formula; space group; functional; result
Sc2CdGa3; P3m1; PET-OMat-S (machine-learned potential); ΔEf -0.46 eV atom⁻¹
TaGa2Al; I-4m2; SevenNet-l3i5 (machine-learned potential); compression modulus 127 GPa